First-principles data

tetragonal ordered Mg$_{0.5}$Cd$_{1.5}$TaPd$_9$ (space group I4mm); HSE12s; density of states within about 0.4 eV of the Fermi level: 0.383 states/eV per atom